MnFeB [P6₃mc], (21-30)-oriented surface, spin-unpolarized by PBEsol -> work function 4.74 eV
CoGa4Al [I4/mcm], (211) surface, no spin by r²SCAN -> work function 4.32 eV
Hf₂Ni₉Ge [P4/mmm], (113)-oriented surface, spin-unpolarized by r²SCAN -> work function 4.74 eV
Ni4Pd [Immm], (015) surface by r²SCAN+rVV10 -> work function 4.87 eV
Cu₃HgS₈ [C2/m], (22-1)-oriented surface by r²SCAN+rVV10 -> work function 5.19 eV
TiVAs₂ [P2₁/m], (001)-oriented surface by PBEsol -> work function 4.60 eV
YHg₂ [P6/mmm], (11-22)-oriented surface by r²SCAN -> work function 3.63 eV
NiGa [P6/mmm], (0001)-oriented surface, spin-unpolarized by r²SCAN -> work function 4.57 eV
Mo6Co5Si7 [C2/m], (010) surface, no spin by r²SCAN -> work function 4.65 eV
Ca₂CoPd₂Si [C2/m], (100)-oriented surface, spin-unpolarized by PBEsol -> work function 3.45 eV
CaYH₄ [P4/mmm], (100)-oriented surface by r²SCAN -> work function 2.36 eV
Cr₅Si₃ [P6₃/mcm], (10-10)-oriented surface by PBEsol -> work function 4.89 eV